DFT results

With r2SCAN shifted to the HSE06 gap, we obtain for the strontium indium neptunium fluoride SrIn2NpF8 in Pmmm, No. 47 a theoretical absorption onset relative to the band gap of 0.35 eV, an energy at which direct absorption first reaches 10 per micrometre of 4.24 eV, a linear absorption coefficient (direct transitions, 589 nm) of 0.071 per μm and a η_max of an ideal 0.5 μm thick solar cell (direct transitions only) of 13.3 %.

Calculations on the strontium thorium plutonium nitride Sr3Th2PuN6 in C2/m, No. 12 with r2SCAN shifted to the HSE06 gap yield a theoretical absorption onset relative to the band gap of 0.01 eV, an energy at which direct absorption first reaches 10 per micrometre of 2.25 eV, a linear absorption coefficient (direct transitions, 589 nm) of 8.2 per μm and a η_max of an ideal 0.5 μm thick solar cell (direct transitions only) of 32.4 %.

With r2SCAN+U+rVV10 shifted to the HSE06 gap, we obtain for Tl2WBr6 in I4/m a theoretical absorption onset relative to the band gap of 0.76 eV, an energy at which direct absorption first reaches 10 per micrometre of 2.11 eV, a linear absorption coefficient (direct transitions, 589 nm) of 9.9 per μm and a η_max of an ideal 0.5 μm thick solar cell (direct transitions only) of 15.6 %.

With r2SCAN+rVV10 shifted to the HSE06 gap, we obtain for In6IBr5 in C2/m a theoretical absorption onset relative to the band gap of 0.23 eV, an energy at which direct absorption first reaches 10 per micrometre of 2.37 eV, a linear absorption coefficient (direct transitions, 589 nm) of 5.5 per μm and a η_max of an ideal 0.5 μm thick solar cell (direct transitions only) of 26.8 %.

With r2SCAN+rVV10 shifted to the HSE06 gap, we obtain for the potassium lithium cerium selenide KLiCe2Se4 in Cmcm, No. 63 a theoretical absorption onset relative to the band gap of 0.62 eV, an energy at which direct absorption first reaches 10 per micrometre of 4.52 eV, a linear absorption coefficient (direct transitions, 589 nm) of 0.00 per μm and a η_max of an ideal 0.5 μm thick solar cell (direct transitions only) of 4.4 %.

Calculations on Ba3SeTe2 in P-3m1, No. 164 with r2SCAN+rVV10 shifted to the HSE06 gap yield a theoretical absorption onset relative to the band gap of 0.38 eV, an energy at which direct absorption first reaches 10 per micrometre of 2.95 eV, a linear absorption coefficient (direct transitions, 589 nm) of 0.00 per μm and a η_max of an ideal 0.5 μm thick solar cell (direct transitions only) of 7.0 %.

With r2SCAN shifted to the HSE06 gap, we obtain for Sr2TaO3N in Immm a theoretical absorption onset relative to the band gap of 0.03 eV, an energy at which direct absorption first reaches 10 per micrometre of 4.05 eV, a linear absorption coefficient (direct transitions, 589 nm) of 1.7 per μm and a η_max of an ideal 0.5 μm thick solar cell (direct transitions only) of 21.0 %.

Calculations on the barium cadmium plutonium oxide BaCdPuO5 in C2/c, No. 15 with r2SCAN shifted to the HSE06 gap yield a theoretical absorption onset relative to the band gap of 0.00 eV, an energy at which direct absorption first reaches 10 per micrometre of 2.59 eV, a linear absorption coefficient (direct transitions, 589 nm) of 0.00 per μm and a η_max of an ideal 0.5 μm thick solar cell (direct transitions only) of 9.5 %.